Compound & Symmetry & Theory & Shortest bond length from Se to its first coordination sphere [angstrom] & First-shell Se bond distance (max.) [angstrom] \\
\hline
Ca6Se3O2 & C2/m & DFT-r2SCAN & 2.819 & 2.919 \\